harmonic transition-state theory on r2SCAN+rVV10//rev-vdW-DF2 run on reaction Ru(acac)2(CO)2* → Ru(CH3C(O)CHC(CH2)O)(acac)(CO)2* + H* on Ru(10-15) precovered with 1.2 acac per nm², 1.69 nm² cell, acac: acetylacetonate (remark: the same calculation in rev-vdW-DF2 missed its lab check on clean surfaces' barriers; any barrier to entering the layer is left out; may be too fast, as any rise to the separated fragments isn't counted) finished: base-10 logarithm of the reaction probability per incident gas molecule at 300 °C, if not blocked by the layer = 0.0
harmonic transition-state theory on rev-vdW-DF2 run on reaction Ni(tmeda)Cl2* → Ni(tmeda)Cl* + Cl* on Ni/Si-terminated NiSi(111) precovered with 3.9 I per nm², 1.54 nm² cell, tmeda: tetramethylethylenediamine (remark: this method missed its lab check on clean surfaces' barriers; any barrier to entering the layer is left out; may be too fast, as any rise to the separated fragments isn't counted) finished: base-10 logarithm of the reaction probability per incident gas molecule at 300 °C, if not blocked by the layer = 0.0
harmonic transition-state theory on RPBE//rev-vdW-DF2 run on the reaction AlH2(iPr-amd)* → AlH(iPr-amd)* + H* on Cu(111), iPr-amd: N,N'-diisopropylacetamidinate finished: base-10 logarithm of the reactive sticking coefficient at 300 °C = -1.2
harmonic transition-state theory on RPBE//rev-vdW-DF2 run on the reaction IrCl3* → IrCl2* + Cl* on Ir(111) precovered with 7.8 Si per nm², 1.03 nm² cell (remark: the surface itself rearranges; may be too fast, as any rise to the separated fragments isn't counted) finished: base-10 logarithm of the reactive sticking coefficient at 300 °C = 0.0
harmonic transition-state theory on rev-vdW-DF2 run on CH3CHCH2* → CH2CHCH2* + H* over Ni-terminated δ-Ni2Si(100) (axes b < a < c) in the presence of 13.4 Si per nm², simulation cell of 1.05 nm² in the surface plane (remark: this method missed its lab check on clean surfaces' barriers; the barrier may be too high, as the path starts above the reactants' lowest state; the surface itself rearranges) finished: base-10 logarithm of the reactive sticking coefficient at 300 °C = -0.9
harmonic transition-state theory on rev-vdW-DF2 run on the reaction Nb(CH3)3Cl2* → Nb(CH3)3Cl* + Cl* on Si-terminated NbSi2(10-12) precovered with 6.5 CH3 per nm², 1.53 nm² cell (remark: this method missed its lab check on clean surfaces' barriers; the barrier may be far too high, as the path may not begin at the reactant's lowest pose; the surface itself rearranges; the layer rearranges into a higher form than its reference, and a lower one may exist; may include a further rebuilding of the surface; no saddle was found on the path; may be too fast, as any rise to the separated fragments isn't counted) finished: base-10 logarithm of the reaction probability per incident gas molecule at 300 °C, if not blocked by the layer = -19.5
harmonic transition-state theory on RPBE//rev-vdW-DF2 run on the reaction Sc(Me-amd)Cp2* → Sc(cyclo[CCHCHCHCH])(Me-amd)(Cp)* + H* on Al/Sc-terminated Al3Sc(111) precovered with 6.9 CH3 per nm², 2.03 nm² cell, Me-amd: N,N'-dimethylacetamidinate (remark: may be too fast, as any rise to the separated fragments isn't counted) finished: base-10 logarithm of the reaction probability per incident gas molecule at 300 °C, if not blocked by the layer = -34.7
harmonic transition-state theory on RPBE//rev-vdW-DF2 run on reaction Rh(EtCp)(cod)* → Rh(cyclo[C(CHCH3)CHCHCHCH])(cod)* + H* on Rh(111) precovered with 5.7 NH per nm², 1.57 nm² cell, cod: 1,5-cyclooctadiene (remark: any barrier to entering the layer is left out; may be too fast, as any rise to the separated fragments isn't counted) finished: base-10 logarithm of the reaction probability per incident gas molecule at 300 °C, if not blocked by the layer = -27.6
harmonic transition-state theory on rev-vdW-DF2 run on MoO2Br2* → MoOBr2* + O* on Mo(110) already carrying 23.2 × 10¹⁴ B adatoms/cm², simulation cell of 1.12 nm² in the surface plane (remark: this method missed its lab check on clean surfaces' barriers; may be too fast, as any rise to the separated fragments isn't counted) finished: base-10 logarithm of the reactive sticking coefficient at 300 °C = 0.0
harmonic transition-state theory on rev-vdW-DF2 run on SiH2I2* → SiHI2* + H* on Co/Si-terminated CoSi(100) with 3.2 Me-amd per nm², 1.56 nm² cell, Me-amd: N,N'-dimethylacetamidinate (remark: this method missed its lab check on clean surfaces' barriers; the layer has a lower arrangement that the search missed; the barrier may be too low, as DFT didn't follow the whole path; any barrier to entering the layer is left out) finished: base-10 logarithm of the reaction probability per incident gas molecule at 300 °C, if not blocked by the layer = -3.8
harmonic transition-state theory on optB88-vdW//rev-vdW-DF2 run on decomposition of surface-bound RhCl(CO)2 to surface-bound Rh(CO)2 and Cl on Si-terminated MnP-type RhSi(011) (b < a < c) bearing a Rh precoverage of 20.2 per nm², simulation cell of 1.58 nm² in the surface plane (remark: the same calculation in rev-vdW-DF2 missed its lab check on clean surfaces' barriers; the surface itself rearranges; may be too fast, as any rise to the separated fragments isn't counted) finished: base-10 logarithm of the reactive sticking coefficient at 300 °C = 0.0
harmonic transition-state theory on r2SCAN+rVV10//rev-vdW-DF2 run on the reaction SiH3N(CH3)2* → SiH2N(CH3)2* + H* on Si-terminated CoSi2(111) precovered with 0.7 iPr-dad per nm², 1.49 nm² cell, iPr-dad: 1,4-diisopropyl-1,4-diazabutadiene (remark: the same calculation in rev-vdW-DF2 missed its lab check on clean surfaces' barriers; any barrier to entering the layer is left out; the saddle is mainly another motion than the bond's breaking; may be too fast, as any rise to the separated fragments isn't counted) finished: base-10 logarithm of the reaction probability per incident gas molecule at 300 °C, if not blocked by the layer = -1.4
harmonic transition-state theory on r2SCAN+rVV10//rev-vdW-DF2 run on SiH3Cl* → SiH2Cl* + H* on I-precovered, Si-terminated TaSi2(10-12) (6.5 I/nm²), simulation cell of 1.53 nm² in the surface plane (remark: the same calculation in rev-vdW-DF2 missed its lab check on clean surfaces' barriers; the barrier may be far too high, as the path may not begin at the reactant's lowest pose; the surface itself rearranges; the layer rearranges into a higher form than its reference, and a lower one may exist; the search may have missed a lower arrangement of the layer; getting through the layer probably has a higher barrier) finished: base-10 logarithm of the reaction probability per incident gas molecule at 300 °C, if not blocked by the layer = -10.4
harmonic transition-state theory on optB88-vdW//rev-vdW-DF2 run on splitting of surface-bound IrCl(CO)3 into surface-bound Ir(CO)3 and Cl on the Al/Ir-terminated (110) face of IrAl already carrying 7.8 adsorbed hydrogen atoms per square nanometer, simulation cell of 1.02 nm² in the surface plane (remark: the same calculation in rev-vdW-DF2 missed its lab check on clean surfaces' barriers; may be too fast, as any rise to the separated fragments isn't counted) finished: base-10 logarithm of the reaction probability per incident gas molecule at 300 °C, if not blocked by the layer = 0.0
harmonic transition-state theory on RPBE//rev-vdW-DF2 run on reaction AlH2(EtCp)* → AlH(EtCp)* + H* on Al/Ru-terminated RuAl(110) finished: base-10 logarithm of the reactive sticking coefficient at 300 °C = 0.0
harmonic transition-state theory on RPBE//rev-vdW-DF2 run on reaction Ti(CH3)Cl3* → Ti(CH2)Cl3* + H* on Al-terminated γ-TiAl(110) precovered with 8.8 CH3 per nm², simulation cell of 1.37 nm² in the surface plane (remark: the layer has a lower arrangement that the search missed; the surface itself rearranges; the search may have missed a lower arrangement of the layer; may include a further rebuilding of the surface; the layer is metastable; any barrier to entering the layer is left out; only an estimate, as no saddle converged; may be too fast, as any rise to the separated fragments isn't counted) finished: base-10 logarithm of the reaction probability per incident gas molecule at 300 °C, if not blocked by the layer = -33.4
harmonic transition-state theory on r2SCAN+rVV10//rev-vdW-DF2 run on reaction Cu(dmap)2* → Cu(dmap)* + dmap* on Al-terminated θ-CuAl2(001) precovered with 16.4 H per nm², 1.83 nm² cell, dmap: 1-dimethylamino-2-propoxide (remark: the same calculation in rev-vdW-DF2 missed its lab check on clean surfaces' barriers; the surface itself rearranges; the layer rearranges into a higher form than its reference, and a lower one may exist; may include a further rebuilding of the surface; may be too fast, as any rise to the separated fragments isn't counted) finished: base-10 logarithm of the reaction probability per incident gas molecule at 300 °C, if not blocked by the layer = 0.0
harmonic transition-state theory on RPBE//rev-vdW-DF2 run on surface reaction MoO2Cl2* → MoO2Cl* + Cl* over Si-terminated Mo3Si(110) with a preadsorbed Cl density of 7.4 per nm², simulation cell of 1.35 nm² in the surface plane (remark: the barrier may be too high, as the path starts above the reactants' lowest state; the layer rearranges into a higher form than its reference, and a lower one may exist; the saddle is mainly another motion than the bond's breaking; may be too fast, as any rise to the separated fragments isn't counted) finished: base-10 logarithm of the reaction probability per incident gas molecule at 300 °C, if not blocked by the layer = -35.5
harmonic transition-state theory on rev-vdW-DF2 run on reaction NiCp(NO)* → Ni(cyclo[CCHCHCHCH])(NO)* + H* on Si-terminated NiSi2(111) precovered with 7.8 Cl per nm², simulation cell of 1.15 nm² in the surface plane (remark: this method missed its lab check on clean surfaces' barriers; the surface itself rearranges; the layer rearranges into a higher form than its reference, and a lower one may exist; any barrier to entering the layer is left out; may be too fast, as any rise to the separated fragments isn't counted) finished: base-10 logarithm of the reaction probability per incident gas molecule at 300 °C, if not blocked by the layer = -20.4
harmonic transition-state theory on optB88-vdW//rev-vdW-DF2 run on WOF4* → WF4* + O* on Cl-precovered, Si-terminated tetragonal WSi2(112) (6.4 Cl/nm²), simulation cell of 1.24 nm² in the surface plane (remark: the same calculation in rev-vdW-DF2 missed its lab check on clean surfaces' barriers; the layer has a lower arrangement that the search missed; the saddle has no imaginary mode on a rigid slab; the surface itself rearranges; may include a further rebuilding of the surface; may be too fast, as any rise to the separated fragments isn't counted) finished: base-10 logarithm of the reaction probability per incident gas molecule at 300 °C, if not blocked by the layer = -15.3
harmonic transition-state theory on rev-vdW-DF2 run on reaction Pt(CH3)3(Cp)* → Pt(CH3)2(Cp)* + CH3* on Si-terminated PtSi(011) (axes b < a < c) precovered with 2.5 H per nm², simulation cell of 1.58 nm² in the surface plane (remark: this method missed its lab check on clean surfaces' barriers; any barrier to entering the layer is left out; only an estimate, as no saddle converged; may be too fast, as any rise to the separated fragments isn't counted) finished: base-10 logarithm of the reaction probability per incident gas molecule at 300 °C, if not blocked by the layer = -2.5